DFT results

the ordered Mg0.5Hg0.5S (010) surface [Cm] (5.7 Å thick layer) was studied in r2SCAN, where its conduction band minimum below the vacuum level equals 3.51 eV.

Within r2SCAN, the (001) surface of Rb3Mn2Br7 [I4/mmm] (13.6 Å film) (remark: not the ground state) is found to have a conduction band minimum below the vacuum level of 2.43 eV.

Within SOGGA, the AgMnBr3 (110) surface [C2/m] (11.5 Å thick layer) is found to have a conduction band minimum below the vacuum level of 4.37 eV.

Within HISS+SOC, the (001) surface of IrInO4 [P2/c] (10.6 Å film) (remark: doubtful) is found to have a conduction band minimum below the vacuum level of 6.03 eV.

The (110) surface of pyrite-type MgTe2 [Pa-3] (9.9 Å film) was studied in PBEsol, where its conduction band minimum below the vacuum level equals 3.93 eV.

Within mTASK, a sheet of Hf2SnS5Se [Cm] (2 layers) is found to have a conduction band minimum below the vacuum level of 5.06 eV.

Within HSE06, the SnGe5 (010) surface [P2_1/m] (8.2 Å slab, dangling bonds saturated with H) is found to have a conduction band minimum below the vacuum level of 3.26 eV.

the α-Na2UO4 (100) surface (5.7 Å thick layer) was studied in r2SCAN+D3(BJ), where its conduction band minimum below the vacuum level equals 3.45 eV.